Relaxed structures from a DFT study of these cases:
- tricarbonyl(trimethylenemethane)ruthenium adsorbed on a full inhibitor layer of 3-hexyne (bound by hexyne + H* → C6H11*; 3.1 per nm²) on TiN(111), with a full layer of O in the places of the next N, and H on one O in three
- the reaction O-H* + Ru(tmm)(CO)3 → O-Ru(CO)3(tmm·H)* (Ru(tmm)(CO)3 = tricarbonyl(trimethylenemethane)ruthenium) at a full inhibitor layer of 3-hexyne (bound by hexyne + H* → C6H11*; 3.1 per nm²) on TiN(111), with a full layer of O in the places of the next N, and H on one O in three
- the reaction Ru(tmm)(CO)3 → Ru(tmm)(CO)2* + CO (Ru(tmm)(CO)3 = tricarbonyl(trimethylenemethane)ruthenium) at a full inhibitor layer of 3-hexyne (bound by hexyne + H* → C6H11*; 3.1 per nm²) on TiN(111), with a full layer of O in the places of the next N, and H on one O in three
- tricarbonyl(trimethylenemethane)ruthenium adsorbed on a full inhibitor layer of 3-hexyne (bound by hexyne + H* → C6H11*; 3.1 per nm²), less one molecule per cell, on TiN(111), with a full layer of O in the places of the next N, and H on one O in three
- the reaction Ru(tmm)(CO)3 → Ru(tmm)(CO)2* + CO (Ru(tmm)(CO)3 = tricarbonyl(trimethylenemethane)ruthenium) at a full inhibitor layer of 3-hexyne (bound by hexyne + H* → C6H11*; 3.1 per nm²), less one molecule per cell, on TiN(111), with a full layer of O in the places of the next N, and H on one O in three
- the reaction O-H* + Ru(tmm)(CO)3 → O-Ru(CO)3(tmm·H)* (Ru(tmm)(CO)3 = tricarbonyl(trimethylenemethane)ruthenium) at a full inhibitor layer of 3-hexyne (bound by hexyne + H* → C6H11*; 3.1 per nm²), less one molecule per cell, on TiN(111), with a full layer of O in the places of the next N, and H on one O in three

They can include metastable forms and reference structures, such as a clean host or a free molecule. Learned potentials proposed many of the starting structures, and made any amorphous part.

A slab (C31H53N63O45RuTi84), relaxed in r2SCAN+rVV10 with the first 84 atoms held:
277
Lattice="13.6884 0 0 -6.8442 11.8545 0 0 0 30" pbc="T T F"
O 4.563 0 6
O 1.629 0.565 6
O 12.385 1.129 6
O 9.452 1.694 6
O 6.518 2.258 6
O 3.585 2.823 6
O 0.652 3.387 6
O -2.281 3.952 6
O 8.474 4.516 6
O 5.541 5.081 6
O 2.607 5.645 6
O -0.326 6.21 6
O -3.259 6.774 6
O 7.496 7.339 6
O 4.563 7.903 6
O 1.63 8.467 6
O -1.304 9.032 6
O -4.237 9.597 6
O 6.518 10.161 6
O 3.585 10.726 6
O 0.652 11.29 6
Ti 9.126 0 6.95
Ti 6.192 0.565 6.95
Ti 3.259 1.129 6.95
Ti 0.326 1.694 6.95
Ti 11.081 2.258 6.95
Ti 8.148 2.823 6.95
Ti 5.215 3.387 6.95
Ti 2.281 3.952 6.95
Ti -0.652 4.516 6.95
Ti 10.103 5.081 6.95
Ti 7.17 5.645 6.95
Ti 4.237 6.21 6.95
Ti 1.304 6.774 6.95
Ti -1.63 7.339 6.95
Ti -4.563 7.903 6.95
Ti 6.192 8.467 6.95
Ti 3.259 9.032 6.95
Ti 0.326 9.597 6.95
Ti -2.607 10.161 6.95
Ti -5.541 10.726 6.95
Ti 5.215 11.29 6.95
N 0 0 8.169
N 10.755 0.565 8.169
N 7.822 1.129 8.169
N 4.889 1.694 8.169
N 1.956 2.258 8.169
N -0.978 2.823 8.169
N 9.777 3.387 8.169
N 6.844 3.952 8.169
N 3.911 4.516 8.169
N 0.978 5.081 8.169
N -1.956 5.645 8.169
N 8.8 6.21 8.169
N 5.866 6.774 8.169
N 2.933 7.339 8.169
N 0 7.903 8.169
N -2.933 8.467 8.169
N 7.822 9.032 8.169
N 4.889 9.597 8.169
N 1.956 10.161 8.169
N -0.978 10.726 8.169
N -3.911 11.29 8.169
Ti 4.563 0 9.389
Ti 1.629 0.565 9.389
Ti 12.385 1.129 9.389
Ti 9.452 1.694 9.389
Ti 6.518 2.258 9.389
Ti 3.585 2.823 9.389
Ti 0.652 3.387 9.389
Ti -2.281 3.952 9.389
Ti 8.474 4.516 9.389
Ti 5.541 5.081 9.389
Ti 2.607 5.645 9.389
Ti -0.326 6.21 9.389
Ti -3.259 6.774 9.389
Ti 7.496 7.339 9.389
Ti 4.563 7.903 9.389
Ti 1.63 8.467 9.389
Ti -1.304 9.032 9.389
Ti -4.237 9.597 9.389
Ti 6.518 10.161 9.389
Ti 3.585 10.726 9.389
Ti 0.652 11.29 9.389
N 9.13 -0.001 10.61
N 6.19 0.561 10.615
N 3.256 1.127 10.616
N 0.322 1.694 10.613
N 11.087 2.256 10.61
N 8.154 2.814 10.612
N 5.223 3.381 10.605
N 2.284 3.952 10.614
N -0.652 4.518 10.612
N 10.102 5.083 10.615
N 7.174 5.646 10.615
N 4.237 6.208 10.612
N 1.304 6.776 10.613
N -1.624 7.338 10.613
N -4.56 7.899 10.615
N 6.195 8.474 10.613
N 3.261 9.034 10.618
N 0.325 9.598 10.616
N -2.607 10.158 10.617
N -5.53 10.723 10.612
N 5.22 11.29 10.613
Ti 10.753 0.557 11.827
Ti 7.819 1.111 11.822
Ti 4.881 1.683 11.845
Ti 1.949 2.252 11.822
Ti 9.785 3.384 11.838
Ti 6.859 3.944 11.823
Ti 3.926 4.498 11.83
Ti 0.975 5.074 11.836
Ti -1.964 5.649 11.817
Ti 5.875 6.787 11.832
Ti 2.946 7.342 11.828
Ti 7.821 9.03 11.843
Ti 4.891 9.602 11.837
Ti -0.976 10.727 11.84
Ti -6.82 11.848 11.838
Ti -0.969 2.837 11.85
Ti 8.811 6.203 11.852
Ti -0.004 7.901 11.853
Ti -2.926 8.458 11.855
Ti 1.95 10.174 11.853
Ti -3.897 11.295 11.859
N 5.536 5.079 13.045
N 1.636 0.568 13.078
N 12.381 1.131 13.05
N 9.451 1.693 13.064
N 6.526 2.262 13.057
N 3.591 2.835 13.051
N 0.672 3.375 13.066
N -2.27 3.94 13.059
N 8.479 4.526 13.06
N 2.603 5.655 13.054
N -0.323 6.2 13.07
N -3.253 6.769 13.079
N 7.509 7.332 13.073
N 4.568 7.907 13.075
N 1.631 8.449 13.063
N -1.291 9.036 13.066
N -4.237 9.609 13.066
N 6.505 10.15 13.065
N 3.595 10.71 13.062
N 0.65 11.293 13.079
N -2.283 11.845 13.071
Ti 6.156 0.587 14.202
Ti 3.297 1.178 14.204
Ti -0.61 4.484 14.243
Ti 10.126 5.029 14.208
Ti 7.097 5.625 14.247
Ti -1.623 7.368 14.243
Ti -2.598 10.105 14.234
Ti -5.613 10.699 14.249
Ti 5.215 11.324 14.243
Ti 2.334 11.81 14.235
Ti 0.292 1.679 14.252
Ti 11.087 2.254 14.319
Ti 8.183 2.895 14.251
Ti 5.229 3.397 14.296
Ti 2.294 3.995 14.251
Ti 4.237 6.212 14.28
Ti 1.303 6.776 14.34
Ti -4.551 7.971 14.254
Ti 6.235 8.428 14.268
Ti 3.21 9.019 14.26
Ti 0.371 9.573 14.261
O 10.753 0.579 15.24
O 4.89 1.721 15.232
O -0.974 2.804 15.24
O 3.936 4.525 15.224
O 0.992 5.082 15.249
O 5.865 6.759 15.245
O 2.933 7.316 15.246
O 0.009 7.878 15.243
O 6.843 11.84 15.225
O 9.791 3.376 15.262
O 6.852 3.936 15.251
O -2.93 8.474 15.252
O 7.83 9.034 15.268
O 1.963 10.173 15.26
O 7.827 1.129 15.382
O 8.798 6.188 15.379
O -3.905 11.304 15.381
O 1.981 2.28 15.528
O -1.936 5.608 15.507
O 4.881 9.624 15.504
O -0.966 10.732 15.519
H 7.777 1.079 16.346
H 8.845 6.099 16.342
H -3.921 11.396 16.345
C 2.109 2.122 16.928
H 3.977 3.15 16.949
C -1.963 5.645 16.914
H -3.16 7.355 16.948
H 4.599 7.512 16.923
C 4.839 9.58 16.921
C -0.997 10.758 16.926
H 0.588 0.701 16.977
H 5.525 0.973 16.997
H -0.339 4.262 17.028
H -1.185 8.648 16.951
H 5.37 11.648 16.981
H 11.212 2.904 17.279
H 2.197 4.913 17.317
H 1.298 9.16 17.281
H 2.846 11.426 17.361
C -2.659 6.6 17.539
C 4.681 8.404 17.527
C 5.674 0.065 17.571
C 1.318 1.247 17.559
C 3.139 2.969 17.614
C -1.167 4.605 17.644
C -0.844 9.435 17.614
C 4.932 10.898 17.635
C 11.698 3.403 18.116
C 2.589 4.302 18.13
C 0.575 9.12 18.095
C 3.585 11.402 18.161
O 8.338 4.838 18.387
H 3.528 2.394 18.458
H -0.717 5.097 18.513
H 0.605 8.113 18.52
H -1.519 9.431 18.472
H 5.626 10.78 18.475
H 10.534 0.558 18.566
H -1.339 2.679 18.613
H 3.381 4.866 18.628
H -5.574 10.602 18.583
H 10.918 3.709 18.817
H 1.783 4.134 18.849
H -3.932 11.208 18.821
H 5.439 6.175 18.853
H -3.58 8.773 18.899
H 0.893 9.828 18.864
H 3.202 10.748 18.948
C 1.381 0.881 19.007
H 6.877 2.062 18.989
C -2.683 6.806 19.024
C 4.61 8.178 19.001
C 5.71 0.23 19.055
H 7.847 0.6 19.211
H 8.949 7.486 19.175
C -4.965 11.295 19.171
H 6.617 7.41 19.291
H 3.589 7.864 19.259
H 4.792 0.729 19.391
H 0.374 0.956 19.436
H -1.694 7.148 19.363
C 5.585 7.085 19.441
C -3.735 7.831 19.429
C 6.904 1.085 19.479
C 8.355 4.709 19.525
H 2.011 1.565 19.579
H -2.864 5.867 19.552
H 4.8 9.096 19.562
H -1.098 11.122 19.568
H -4.994 10.97 20.214
H 5.453 6.838 20.497
H -3.709 8.036 20.5
H 6.901 1.254 20.556
H 9.905 2.213 20.708
H 11.168 4.294 21.037
Ru 8.328 4.486 21.43
O 5.413 3.574 21.503
C 6.503 3.922 21.469
C 9.31 2.469 21.577
C 10.534 4.521 21.884
C 7.986 6.312 21.881
H 8.663 1.689 21.957
O 7.807 7.392 22.213
C 9.801 3.454 22.488
H -2.852 5.363 22.496
C 8.879 3.849 23.507
H 8.211 3.104 23.922
H 9.145 4.669 24.162

A slab (C30H53N63O44RuTi84), relaxed in r2SCAN+rVV10 with the first 84 atoms held:
275
Lattice="13.6884 0 0 -6.8442 11.8545 0 0 0 30" pbc="T T F"
O 4.563 0 6
O 1.629 0.565 6
O 12.385 1.129 6
O 9.452 1.694 6
O 6.518 2.258 6
O 3.585 2.823 6
O 0.652 3.387 6
O -2.281 3.952 6
O 8.474 4.516 6
O 5.541 5.081 6
O 2.607 5.645 6
O -0.326 6.21 6
O -3.259 6.774 6
O 7.496 7.339 6
O 4.563 7.903 6
O 1.63 8.467 6
O -1.304 9.032 6
O -4.237 9.597 6
O 6.518 10.161 6
O 3.585 10.726 6
O 0.652 11.29 6
Ti 9.126 0 6.95
Ti 6.192 0.565 6.95
Ti 3.259 1.129 6.95
Ti 0.326 1.694 6.95
Ti 11.081 2.258 6.95
Ti 8.148 2.823 6.95
Ti 5.215 3.387 6.95
Ti 2.281 3.952 6.95
Ti -0.652 4.516 6.95
Ti 10.103 5.081 6.95
Ti 7.17 5.645 6.95
Ti 4.237 6.21 6.95
Ti 1.304 6.774 6.95
Ti -1.63 7.339 6.95
Ti -4.563 7.903 6.95
Ti 6.192 8.467 6.95
Ti 3.259 9.032 6.95
Ti 0.326 9.597 6.95
Ti -2.607 10.161 6.95
Ti -5.541 10.726 6.95
Ti 5.215 11.29 6.95
N 0 0 8.169
N 10.755 0.565 8.169
N 7.822 1.129 8.169
N 4.889 1.694 8.169
N 1.956 2.258 8.169
N -0.978 2.823 8.169
N 9.777 3.387 8.169
N 6.844 3.952 8.169
N 3.911 4.516 8.169
N 0.978 5.081 8.169
N -1.956 5.645 8.169
N 8.8 6.21 8.169
N 5.866 6.774 8.169
N 2.933 7.339 8.169
N 0 7.903 8.169
N -2.933 8.467 8.169
N 7.822 9.032 8.169
N 4.889 9.597 8.169
N 1.956 10.161 8.169
N -0.978 10.726 8.169
N -3.911 11.29 8.169
Ti 4.563 0 9.389
Ti 1.629 0.565 9.389
Ti 12.385 1.129 9.389
Ti 9.452 1.694 9.389
Ti 6.518 2.258 9.389
Ti 3.585 2.823 9.389
Ti 0.652 3.387 9.389
Ti -2.281 3.952 9.389
Ti 8.474 4.516 9.389
Ti 5.541 5.081 9.389
Ti 2.607 5.645 9.389
Ti -0.326 6.21 9.389
Ti -3.259 6.774 9.389
Ti 7.496 7.339 9.389
Ti 4.563 7.903 9.389
Ti 1.63 8.467 9.389
Ti -1.304 9.032 9.389
Ti -4.237 9.597 9.389
Ti 6.518 10.161 9.389
Ti 3.585 10.726 9.389
Ti 0.652 11.29 9.389
N 9.129 0.004 10.614
N 6.191 0.565 10.618
N 3.261 1.131 10.619
N 0.326 1.694 10.616
N 11.084 2.253 10.612
N 8.151 2.815 10.616
N 5.222 3.379 10.608
N 2.286 3.951 10.617
N -0.652 4.514 10.609
N 10.101 5.08 10.611
N 7.169 5.644 10.614
N 4.234 6.205 10.61
N 1.306 6.775 10.61
N -1.624 7.337 10.607
N 9.125 7.9 10.608
N 6.191 8.473 10.613
N 3.263 9.034 10.619
N 0.328 9.6 10.614
N -2.605 10.162 10.614
N -5.531 10.726 10.61
N 5.219 11.292 10.616
Ti 10.755 0.551 11.841
Ti 7.816 1.12 11.841
Ti 1.954 2.25 11.828
Ti -0.974 2.835 11.848
Ti 9.781 3.385 11.839
Ti 6.854 3.942 11.828
Ti 3.93 4.495 11.844
Ti 0.973 5.072 11.826
Ti -1.963 5.644 11.805
Ti 8.805 6.2 11.843
Ti 5.866 6.786 11.83
Ti 2.947 7.341 11.828
Ti -0.006 7.901 11.84
Ti -2.927 8.46 11.838
Ti 7.817 9.033 11.839
Ti 4.892 9.608 11.843
Ti -0.971 10.731 11.83
Ti -6.818 11.85 11.84
Ti 4.89 1.694 11.868
Ti 1.955 10.177 11.85
Ti -3.895 11.297 11.855
N -1.288 9.03 13.05
N -4.238 9.609 13.05
N 1.639 0.574 13.084
N 12.379 1.127 13.061
N 9.451 1.693 13.077
N 6.527 2.269 13.082
N 3.588 2.836 13.066
N 0.667 3.376 13.067
N 11.415 3.936 13.055
N 8.479 4.522 13.054
N 5.528 5.076 13.053
N 2.607 5.651 13.051
N -0.325 6.199 13.053
N -3.255 6.768 13.06
N 7.505 7.341 13.055
N 4.569 7.901 13.077
N 1.636 8.45 13.05
N 6.504 10.152 13.071
N 3.599 10.71 13.074
N 0.651 11.295 13.083
N -2.281 11.849 13.073
Ti 6.152 0.584 14.222
Ti 3.297 1.181 14.225
Ti -0.628 4.495 14.236
Ti 10.133 5.035 14.206
Ti 7.107 5.643 14.199
Ti -1.629 7.354 14.233
Ti -4.547 7.976 14.241
Ti 0.379 9.565 14.245
Ti -2.593 10.093 14.209
Ti -5.605 10.702 14.235
Ti 0.279 1.675 14.268
Ti 11.072 2.255 14.33
Ti 8.172 2.896 14.252
Ti 5.219 3.381 14.305
Ti 2.299 3.992 14.251
Ti 4.24 6.206 14.306
Ti 1.299 6.773 14.318
Ti 6.232 8.421 14.273
Ti 3.222 9.022 14.261
Ti 5.221 11.321 14.269
Ti 2.338 11.798 14.254
O 0.02 0 15.235
O -0.98 2.809 15.23
O 0.971 5.101 15.221
O 2.92 7.303 15.232
O 0.009 7.874 15.214
O -2.939 8.457 15.23
O 10.752 0.571 15.257
O 4.892 1.702 15.265
O 9.79 3.391 15.263
O 3.935 4.525 15.255
O 8.817 6.206 15.293
O 5.856 6.76 15.267
O 7.836 9.027 15.251
O 1.951 10.158 15.263
O 7.84 1.133 15.385
O 6.87 4.005 15.359
O -3.869 11.273 15.357
O 1.938 2.3 15.531
O -1.958 5.644 15.513
O 4.876 9.583 15.527
O -0.972 10.695 15.48
H 7.834 1.079 16.35
H 8.629 6.099 16.261
H -3.816 11.365 16.321
H -1.427 8.57 16.759
H -0.434 4.206 16.929
C -2.031 5.61 16.932
C 4.921 9.494 16.942
C -0.955 10.628 16.886
H 1.435 0.269 16.971
C 2.007 2.259 16.951
H 1.713 4.324 16.967
H 6.842 10.41 16.991
H 5.925 0.847 17.101
H -3.331 7.253 17.088
H 3.313 8.152 17.104
H 12.093 0.475 17.223
H 11.068 2.913 17.304
H 4.976 3.008 17.308
H 1.083 8.839 17.375
C -1.047 9.266 17.488
C 1.829 1.085 17.566
C 2.217 3.594 17.601
H 3.268 3.878 17.558
C -1.215 4.548 17.6
Ru 6.932 4.753 17.552
C -2.795 6.472 17.613
C 4.067 8.727 17.624
C 5.967 10.312 17.629
C -0.886 11.746 17.608
C 7.55 6.55 17.764
C 5.657 3.143 18.15
C 11.665 3.35 18.103
H 4.762 5.734 18.08
C 0.256 8.732 18.075
C 5.464 11.687 18.074
O 7.697 7.584 18.264
H 0.146 7.67 18.31
H -1.804 9.314 18.27
H -0.702 5.015 18.444
H 6.08 2.2 18.459
H -1.35 2.578 18.479
H 6.289 9.745 18.504
H -3.422 10.939 18.54
H 13.06 0.329 18.689
H 4.549 11.598 18.664
H -5.11 10.478 18.793
H 10.988 3.636 18.907
C 7.975 4.162 18.882
C 5.429 5.342 18.865
C 2.119 0.757 19.003
C 1.682 3.75 19.023
H 0.521 9.261 18.991
H 0.7 3.291 19.132
C -2.991 6.397 19.101
C 4.144 8.588 19.124
C -4.316 11.146 19.136
C -0.751 11.748 19.1
H 7.827 1.223 19.173
H 1.582 4.814 19.247
H 3.106 6.679 19.174
H 1.387 11.362 19.151
C 5.169 3.96 19.291
H 9.736 5.912 19.286
H -3.663 8.449 19.343
H 2.924 1.392 19.377
H 5.15 8.247 19.396
C 7.521 0.24 19.54
H 5.396 0.621 19.528
H -1.033 10.779 19.514
H 1.253 0.946 19.647
H -2.249 5.74 19.558
H 5.603 6.083 19.641
H 4.037 9.567 19.606
C 3.114 7.63 19.709
H 2.11 8.045 19.656
H 2.35 3.333 19.772
O 8.601 3.736 19.758
C -3.008 7.732 19.84
H -2.009 8.165 19.915
H -4.085 10.89 20.171
C 4.927 3.556 20.544
H 7.603 0.262 20.629
H 4.922 2.505 20.809
H 3.333 7.418 20.758
H -3.381 7.59 20.856
H 4.751 4.272 21.339
